Formula & Case & Functional & Remark & Result \\
\hline
an O vacancy with added H near the interface of amorphous HfO2 on amorphous Al2O3 & 0.9 Å into the amorphous HfO2 from interface 1 & HSE06 & one site in one model; a metastable level; its depth differs with its charge; this method missed its lab check & E(0/-1) − E_V, with E_V of amorphous HfO₂ 4.11 eV \\
V_O with added N near the a-HfO₂/a-SiO₂ interface (model 2) & 0.3 angstroms inside the HfO₂ (amorphous) from interface 1 & HISS & one site in one model; a metastable level in HSE06; the passivant doesn't stay bonded at the defect; a nearby site is lower; a lower state of another sort isn't counted; includes a wider rearrangement of the stack; its depth differs with its charge; the same calculation in HSE06 missed its lab check & E(+4/+3) − E_V, with E_V of amorphous HfO₂ 1.88 eV \\